Computed values

When a Ga dangling bond (backed by three N) with Ge in place of the Ga near the interface of SiO2 on the polar faces of GaN (0.7 Å into the GaN from interface 1, the Ga face, (0001), of GaN against SiO2) is calculated with HISS (remark: one site in one model; shallow levels aren't counted), the equilibrium charge state with E$_{F}$ = E$_{VBM}$ of GaN is 2 e and the stable charge state for the Fermi level at the GaN conduction band minimum is 0.00 e.
We ran r2SCAN on a N3≡Si• dangling bond near the Si$_{3}$N$_{4}$/GaN polar-face interfaces (5.1 Å into the amorphous Si3N4 from interface 2, the N face, (000-1), of GaN against Si3N4) (remark: one site in one model; shallow levels aren't counted) and found that its equilibrium charge state with E$_{F}$ = E$_{VBM}$ of GaN is 1 e and its stable charge state for the Fermi level at the GaN conduction band minimum is 0.00 e.
We ran HISS on V_N near the Al$_{2}$O$_{3}$/GaN(0001) interface (3.5 Å into the GaN from interface 2, the N face, (000-1), of GaN against Al2O3, at a site bonded to 4 Ga) (remark: one site in one model; shallow levels aren't counted) and found that its equilibrium charge state with E$_{F}$ = E$_{VBM}$ of GaN is 3 e and its stable charge state for the Fermi level at the GaN conduction band minimum is -1 e.
When an N vacancy near the interface of pseudomorphic Al0.25Ga0.75N on GaN(0001) (3.6 Å into the GaN from interface 2, the N face, (000-1), of GaN against Al0.25Ga0.75N, at a site bonded to 4 Ga) is calculated with HISS (remark: one site in one model; shallow levels aren't counted), the equilibrium charge state with E$_{F}$ = E$_{VBM}$ of GaN is 3 e and the stable charge state for the Fermi level at the GaN conduction band minimum is -1 e.
We ran HISS on a Ga dangling bond (backed by three N) with added Cl near the interface of Al2SiO5 on GaN(0001) (0.8 Å into the GaN from interface 1, the Ga face, (0001), of GaN against Al2SiO5) (remark: one site in one model; shallow levels aren't counted; a lower structure may be missing; the passivant also bonds to other atoms; includes a wider rearrangement of the stack) and found that its equilibrium charge state with E$_{F}$ = E$_{VBM}$ of GaN is 2 e and its stable charge state for the Fermi level at the GaN conduction band minimum is 0.00 e.